DFT results

| Compound | Space group | System | Method | Remark | Result |
|---|---|---|---|---|---|
| tetragonal TaIrNiZn | No. 119 | (100) surface plane, 5.8-Å-thick slab | PBEsol | - | work function 4.71 eV |
| rhombohedral LiIr2AgO6 | No. 146 | neutral missing Li atom (v(Li)), 40 atoms/cell | r2SCAN | - | DOS within ~0.4 eV of E_F 0.671 states/eV per atom |
| cubic SrGa2O4 | No. 227 | - | HSE06 | - | arithmetic mean of the Voigt and Reuss shear moduli 30.94 GPa; Hill-averaged Young's modulus 87.05 GPa; elastic constant C11 166.8 GPa; elastic constant C12 149.5 GPa; elastic constant C44 67.19 GPa; ν_H 0.406 |
| rhombohedral Ni3Au3Te8 | No. 166 | - | WC | - | DOS within ~0.4 eV of E_F 0.643 states/eV per atom |
| orthorhombic RbTbCdTe3 | No. 63 | neutral missing Te atom (v(Te)) (4-fold site), 36 atoms/cell | r²SCAN0 | not the ground state | total spin moment m_s of the cell 36 μ_B; largest local spin magnetic moment μ_spin 5.916 μ_B |
| Ag3PS4 | Pmn21 | Se substituting for Ag (site 1 of 2), 1 in 12 | r2SCAN | - | total spin moment m_s of the cell 1 μ_B; largest local spin magnetic moment μ_spin 0.247 μ_B |
| orthorhombic Mo12IrNiAl2 | No. 25 | - | LDA | doubtful: the average over energy may be far from the value at the Fermi level itself, and can even change the other way | DOS within ~0.4 eV of E_F 0.816 states/eV per atom |
| tetragonal Be6Nb8V | No. 127 | mid pair | HISS | - | DOS within ~0.4 eV of E_F 0.743 states/eV per atom |
| Mo2SSe2Te | - | Br substituting for S in a sheet, 25% Br | HSE12s | doubtful: the k-mesh, or the interpolation on it, may be too coarse | ionization potential 4.56 eV |
| monoclinic GeSi5 | No. 9 | P substituting for Si (P(Si)) (site 3 of 5), 1-in-60 replacement | r2SCAN | doubtful: the k-mesh, or the interpolation on it, may be too coarse | lattice parameter a 6.680 Å; b lattice parameter 11.65 Å; lattice parameter c 6.681 Å |
| Ti2Mo2CN | Imm2 | (010) surface, 8.4 Å film | r2SCAN | - | work function 3.80 eV |
| orthorhombic Ta12Ag2Ir13 | No. 42 | mid pair | PET-OMAD-S (machine-learned potential) | doubtful: the cells may differ in a second way, such as a distortion that only some of them made, so their differences needn't come from the stated change | defect pairing energy (negative when pairing is favourable) 0.014 eV |